DFT results

crystal, symmetry, system, method, formation energy [eV]
ZrTaNb4N6, "P3m1, No. 156", "neutral niobium-site vacancy (site 2 of 4), relative to the pure elements, supercell of 48 atoms", GGA-PBEsol, 2.34